Simulation summary

hybrid DFT (HSE06) gives a sheet of ordered WS1.5Se0.5 (uniaxial strain of +4% parallel to the shortest primitive vector) (remark: doubtful) a conduction band minimum below the vacuum level of 3.8 eV.
DFT-PBEsol predicts that a sheet of MoS2 (in-plane strain: +2%, biaxial) has a conduction band minimum below the vacuum level of 4.5 eV.
PW91 gives a sheet of BiSb3S6 a conduction band minimum below the vacuum level of 5.2 eV.
HSE06+D3(BJ) predicts that a sheet of Al2NCl (in-plane strain: +1.5%, biaxial) has a conduction band minimum below the vacuum level of 2.5 eV.
rev-vdW-DF2 gives a sheet of In2BiSbSe3Te3 (remark: doubtful) a conduction band minimum below the vacuum level of 5.0 eV.
hybrid DFT (HSE06) gives a sheet of ordered WSe1.5Te0.5 (in-plane strain: +1.6%, biaxial) (remark: doubtful) a conduction band minimum below the vacuum level of 3.5 eV.
r²SCAN+rVV10 predicts that a sheet of CrBr3 (in-plane strain: +0.5%, biaxial) (remark: doubtful) has a conduction band minimum below the vacuum level of 4.9 eV.
DFT-PBE gives a sheet of Sn2ZnO3 (in-plane strain: +4%, biaxial) a conduction band minimum below the vacuum level of 2.9 eV.